Calculated properties

HfZr2O3 (space group P-62c, hexagonal); GGA-PBEsol; density of states within about 0.4 eV of the Fermi level 0.084 states/eV per atom; shear modulus (Hill average) 129.4 GPa; Young's modulus (Hill average) 324.5 GPa; highest zone-centre vibration of the computed cell 553.2 cm⁻¹; energy of mixing from ZrO and HfO in the P-62m structure 6.768 meV/atom; Poisson's ratio (Hill average) 0.254
TiCo2Ni (space group Cmmm); r²SCAN (remark: doubtful); density of states within about 0.4 eV of the Fermi level 0.516 states/eV per atom; spin polarisation near the Fermi level -82.32 %; highest zone-centre vibration of the computed cell 302.2 cm⁻¹; largest spin moment on one atom 1.349 μB